First-principles data

monoclinic Al3In3Ni4 [P2/m], uniaxial [100] strain of +2.4%, laterally clamped / PW91 / density of states within about 0.2 eV of the Fermi level 0.311 states/eV per atom
BiSbO4 [P-4m2], at 5 GPa / optB88-vdW / density of states within about 0.2 eV of the Fermi level 0.279 states/eV per atom
Mn6InGaC2 [P4/mmm] / TPSS / density of states within about 0.2 eV of the Fermi level 0.701 states/eV per atom / spin polarisation near the Fermi level -42.69 % / largest spin moment on one atom 2.749 μB
orthorhombic TiVTa2Si4 [Pmm2], [010], [001] shear strain component = +6.75% / PBEsol / density of states within about 0.2 eV of the Fermi level 0.481 states/eV per atom / energy relative to the unstrained cell 27.61 meV/atom / shear stress 8.747 GPa
Hf4N3 [I4/mmm] / PBEsol / density of states within about 0.2 eV of the Fermi level 0.424 states/eV per atom
Ta2PdS4Se2, 2D sheet / r²SCAN / density of states within about 0.2 eV of the Fermi level 0.140 states/eV per atom
hexagonal ReMoSe4 [P-6m2] / r2SCAN+rVV10 / density of states within about 0.2 eV of the Fermi level 0.600 states/eV per atom
tetragonal NbTa4C5 [I4/mmm], under 8 GPa / optB88-vdW / density of states within about 0.2 eV of the Fermi level 0.322 states/eV per atom
orthorhombic Mo2NbTaP4 [Amm2], +1.5% (001) biaxial strain / PBE / density of states within about 0.2 eV of the Fermi level 0.499 states/eV per atom / energy relative to the unstrained cell 8.193 meV/atom / mean in-plane stress, positive in tension 5.779 GPa
hexagonal Ir5Ce [P6/mmm], under 20 GPa / PBEsol / density of states within about 0.2 eV of the Fermi level 1.123 states/eV per atom
orthorhombic TiWGe2 [Pmm2] / WC / density of states within about 0.2 eV of the Fermi level 0.421 states/eV per atom / mean Fermi velocity 5.655 10⁵ m/s
orthorhombic Zn3Cu2O5 [Imm2] / r²SCAN / density of states within about 0.2 eV of the Fermi level 0.345 states/eV per atom / spin polarisation near the Fermi level -89.46 % / largest spin moment on one atom 0.610 μB
tetragonal SnP [I4mm], biaxially strained by -3% in the (001) plane, cell otherwise fixed / WC / density of states within about 0.2 eV of the Fermi level 0.225 states/eV per atom / mean Fermi velocity 14.39 10⁵ m/s / energy relative to the unstrained cell 31.31 meV/atom / mean in-plane stress, positive in tension -8.256 GPa
tetragonal VTiO4 [I-4m2], +2.4% (001) biaxial strain / PBE / density of states within about 0.2 eV of the Fermi level 0.574 states/eV per atom / spin polarisation near the Fermi level 94.64 % / largest spin moment on one atom 0.968 μB / energy relative to the unstrained cell 10.77 meV/atom / mean in-plane stress, positive in tension 6.590 GPa
trigonal MoTiSSe3 [P3m1] / PBE+D3(BJ) / density of states within about 0.2 eV of the Fermi level 0.206 states/eV per atom
rhombohedral AgZrTeSe [R3m], under 8 GPa / PBEsol / density of states within about 0.2 eV of the Fermi level 0.568 states/eV per atom / mean Fermi velocity 4.481 10⁵ m/s
rhombohedral TiSiCSn [R3m] / r2SCAN+rVV10 / density of states within about 0.2 eV of the Fermi level 0.477 states/eV per atom / mean Fermi velocity 2.932 10⁵ m/s / spin polarisation near the Fermi level 57.75 % / largest spin moment on one atom 0.371 μB
cubic WC [Fm-3m] / PBE / density of states within about 0.2 eV of the Fermi level 0.526 states/eV per atom
monoclinic NiPdPt2Fe2 [Cm], +1.2% uniaxial strain parallel to [100] / PBE / density of states within about 0.2 eV of the Fermi level 0.852 states/eV per atom / spin polarisation near the Fermi level -53.57 % / largest spin moment on one atom 2.967 μB
BaCuRuAs2 [I-4m2], +1.5% biaxial strain in the (001) plane, other dimensions held / PBE / density of states within about 0.2 eV of the Fermi level 0.743 states/eV per atom / energy relative to the unstrained cell 4.141 meV/atom / mean in-plane stress, positive in tension 2.122 GPa
trigonal Ge2SbGaTe5 [P3m1], +2.4% uniaxial strain parallel to [0001] / r²SCAN / density of states within about 0.2 eV of the Fermi level 0.292 states/eV per atom
PbGe2SnTe5 [P3m1], at 2 GPa / r2SCAN+rVV10 (remark: doubtful) / density of states within about 0.2 eV of the Fermi level 0.386 states/eV per atom
monoclinic Ti3HfSi3Ge [Pm] / LAK / density of states within about 0.2 eV of the Fermi level 0.252 states/eV per atom
orthorhombic WTaSi4 [Cmmm], in the VWSi4 lattice / PBEsol / density of states within about 0.2 eV of the Fermi level 0.226 states/eV per atom